Calculated properties

Crystal, Symmetry, Case, Theory, Remark, Result
VTe₂, No. 164, "Zr-for-vanadium substitution (Zr_V), 1 of 9 replaced", r²SCAN+rVV10, -, density of electronic states g(E) within roughly 0.4 eV on either side of the Fermi level 0.607 states/eV per atom; spin polarization around the Fermi energy 62.13 %; total spin moment m_s of the cell 11.19 Bohr magnetons; highest spin magnetic moment among all atomic sites 1.761 Bohr magnetons
CuAu-type NbIr, -, "Lu-for-Nb substitution (Lu_Nb), with 6.25% lutetium", DFT (PBEsol), -, density of electronic states g(E) within roughly 0.4 eV on either side of the Fermi level 0.827 states/eV per atom
Hg2CuTi-type Mn₂CoGe, -, "Zn-for-Mn substitution (Zn_Mn) (next to 4 Ge and 4 Mn), 1 of 16 replaced", DFT (r2SCAN), "doubtful: the run may have ended in a false, metastable or unconverged electronic or spin state", density of electronic states g(E) within roughly 0.4 eV on either side of the Fermi level 0.452 states/eV per atom; spin polarization around the Fermi energy -15.35 %; total spin moment m_s of the cell 65.73 Bohr magnetons; highest spin magnetic moment among all atomic sites 3.752 Bohr magnetons
NiCu₅Al₄, No. 156, -, WC, -, density of electronic states g(E) within roughly 0.4 eV on either side of the Fermi level 0.496 states/eV per atom
Ca2Ru2O7, Imma, "neutral Ru vacancy (site 1 of 2), 44-atom cell", r²SCAN+D3(BJ)-ATM, -, density of electronic states g(E) within roughly 0.4 eV on either side of the Fermi level 0.332 states/eV per atom; spin polarization around the Fermi energy 40.46 %; total spin moment m_s of the cell 8.005 Bohr magnetons; highest spin magnetic moment among all atomic sites 1.690 Bohr magnetons
CuAl₂O₄, No. 227, "Cl-for-O substitution (Cl_O), with 12.5% chlorine", TASK, -, density of electronic states g(E) within roughly 0.4 eV on either side of the Fermi level 0.252 states/eV per atom; spin polarization around the Fermi energy -80.27 %; total spin moment m_s of the cell 1 Bohr magnetons; highest spin magnetic moment among all atomic sites 0.447 Bohr magnetons
Mg₅Zn₂In, No. 69, -, r²SCAN+SOC, -, density of electronic states g(E) within roughly 0.4 eV on either side of the Fermi level 0.352 states/eV per atom
cubic Nb₃Sn, -, "La-for-Nb substitution (La_Nb), 1 of 24 replaced", rMS-RPBEl, -, density of electronic states g(E) within roughly 0.4 eV on either side of the Fermi level 1.075 states/eV per atom
Ti₆TaAlC₄, No. 187, "neutral interstitial O atom (Oᵢ), 48 atoms per supercell", hybrid DFT (HSE06), -, density of electronic states g(E) within roughly 0.4 eV on either side of the Fermi level 0.319 states/eV per atom
Na2NiH4, I4/mmm, -, HSE12, -, density of electronic states g(E) within roughly 0.4 eV on either side of the Fermi level 0.122 states/eV per atom
Pt5Se7Te3, Cm, -, r²SCAN+D3(BJ), -, density of electronic states g(E) within roughly 0.4 eV on either side of the Fermi level 0.294 states/eV per atom
Hf5ZrO2, C2, -, DFT (r2SCAN), -, density of electronic states g(E) within roughly 0.4 eV on either side of the Fermi level 0.411 states/eV per atom; mixing energy relative to Zr₃O and Hf₃O in the R3̄c structure 1.265 meV atom⁻¹
Ag₂Cu, No. 156, "In-for-Ag substitution (In_Ag) (site 6 of 6), 1 of 24 replaced", DFT (PBEsol), -, density of electronic states g(E) within roughly 0.4 eV on either side of the Fermi level 0.290 states/eV per atom
Cu3Au-type PtNi₃, -, "Au-for-Ni substitution (Au_Ni), 1 of 24 replaced", DFT (LDA), -, density of electronic states g(E) within roughly 0.4 eV on either side of the Fermi level 1.647 states/eV per atom; spin polarization around the Fermi energy -41.51 %; total spin moment m_s of the cell 16.24 Bohr magnetons; highest spin magnetic moment among all atomic sites 0.637 Bohr magnetons
alpha-Sr₂VO₄, -, "In-for-vanadium substitution (In_V), 1 of 5 replaced", DFT (PBEsol), -, density of electronic states g(E) within roughly 0.4 eV on either side of the Fermi level 0.251 states/eV per atom; spin polarization around the Fermi energy 67.01 %; total spin moment m_s of the cell 2.771 Bohr magnetons; highest spin magnetic moment among all atomic sites 0.529 Bohr magnetons
Y₉In₃O₂, No. 164, -, r²SCAN+SOC, -, density of electronic states g(E) within roughly 0.4 eV on either side of the Fermi level 0.787 states/eV per atom
PdZn₅, No. 189, -, hybrid DFT (HSE06), -, density of electronic states g(E) within roughly 0.4 eV on either side of the Fermi level 0.214 states/eV per atom
RuRh3, Pm-3m, "neutral Rh vacancy, 32-atom cell", DFT (PBEsol), -, density of electronic states g(E) within roughly 0.4 eV on either side of the Fermi level 1.271 states/eV per atom
BaLa4, I4/mmm, "neutral La vacancy (next to 4 Ba and 8 La), 25-atom cell", DFT (PBEsol), -, density of electronic states g(E) within roughly 0.4 eV on either side of the Fermi level 1.560 states/eV per atom
MgCu₃Ga₂, No. 194, -, r²SCAN+SOC, -, density of electronic states g(E) within roughly 0.4 eV on either side of the Fermi level 0.272 states/eV per atom
Sr₃ScTi₂O₉, No. 164, "F-for-O substitution (F_O) (next to 2 Ti), 1 of 18 replaced", DFT (r2SCAN), -, density of electronic states g(E) within roughly 0.4 eV on either side of the Fermi level 0.286 states/eV per atom
ordered Sc₃Al₀.₅Ga₀.₅O, No. 69, -, BEEF-vdW, -, density of electronic states g(E) within roughly 0.4 eV on either side of the Fermi level 0.614 states/eV per atom; mixing energy relative to Sc₃GaO and Sc₃AlO in the Pmmm structure 1.761 meV atom⁻¹
Hf₂CSn, No. 166, "Zr-for-Hf substitution (Zr_Hf), 1 of 14 replaced", MS1, -, density of electronic states g(E) within roughly 0.4 eV on either side of the Fermi level 0.445 states/eV per atom
MoAl, Fd-3m, "Ge substituting for Al, 1 in 16", DFT (r2SCAN), "doubtful: the average over energy may be far from the value at the Fermi level itself, and can even change the other way", density of electronic states g(E) within roughly 0.4 eV on either side of the Fermi level 0.326 states/eV per atom
TiFeNiAl, No. 216, "neutral Fe monovacancy (V_Fe), 32 atoms per supercell", BLYP, -, density of electronic states g(E) within roughly 0.4 eV on either side of the Fermi level 0.644 states/eV per atom; spin polarization around the Fermi energy 14.80 %; total spin moment m_s of the cell 4 Bohr magnetons; highest spin magnetic moment among all atomic sites 0.685 Bohr magnetons
La₃Au₈In₃, No. 2, "neutral Au monovacancy (V_Au) (5-fold site), 28 atoms per supercell", DFT (PBEsol), -, density of electronic states g(E) within roughly 0.4 eV on either side of the Fermi level 0.556 states/eV per atom
Y₄Nb₂Ir₈GaSi₅, No. 35, two widely spaced dopants, vdW-DF-cx, -, density of electronic states g(E) within roughly 0.4 eV on either side of the Fermi level 0.564 states/eV per atom
Ba₃ScTa₂O₉, No. 164, "neutral Ba-on-Ta antisite (Ba_Ta), 30 atoms per supercell", r²SCAN+rVV10, -, density of electronic states g(E) within roughly 0.4 eV on either side of the Fermi level 0.206 states/eV per atom
ReAu₅, No. 38, -, DFT (PBEsol), -, density of electronic states g(E) within roughly 0.4 eV on either side of the Fermi level 0.749 states/eV per atom; spin polarization around the Fermi energy 3.07 %; highest spin magnetic moment among all atomic sites 0.531 Bohr magnetons
Ba₄CuAgO₈, No. 65, -, DFT (PBEsol), -, density of electronic states g(E) within roughly 0.4 eV on either side of the Fermi level 0.641 states/eV per atom; mixing energy relative to Ba₂CuO₄ and Ba₂AgO₄ in the I4/mmm structure 0.227 meV atom⁻¹
CaMgYZn, F-43m, "Cu substituting for Zn, 1 in 8", DFT (PBEsol), -, density of electronic states g(E) within roughly 0.4 eV on either side of the Fermi level 0.746 states/eV per atom
B1 CdO, -, "As-for-O substitution (As_O), 1 of 16 replaced", hybrid DFT (HSE06), -, density of electronic states g(E) within roughly 0.4 eV on either side of the Fermi level 0.216 states/eV per atom